{"formula": "amorphous SiO2 with 4.1×10¹⁴ OH/cm²", "case": "RuO4 adsorbed on a full inhibitor layer of butanoic acid (bound by nPrCOOH + OH* → C4H7O2* + H2O; 3.4 per nm²), cell footprint 1.45 nm², gas pressure set to 10 Pa", "xc": "transition-state theory on optB88-vdW//r2SCAN+rVV10", "remark": "not checked against measurements; one patch of a glass that a learned potential made; the slab has a lower form; with estimated vibrations", "log10(θ) at adsorption-desorption equilibrium for the intact molecule, 250 °C, reactions ignored": -6.5}